First-principles data

Task: estimate the r2SCAN+rVV10 result for Rb3Ce3TiTe8 (R-3m, no. 166).
Answer: enthalpy of formation -1.42 eV per atom

Task: estimate the r²SCAN result for Mg2AgAl (Amm2, no. 38).
Answer: enthalpy of formation -0.09 eV per atom

Q: What does r²SCAN give for Sr5Ag4In (P4/mmm, no. 123)?
A: The enthalpy of formation is -0.29 eV per atom.

Q: What does r²SCAN give for K4O(NO2)2 (Ccce, no. 68)?
A: The enthalpy of formation is -1.04 eV per atom.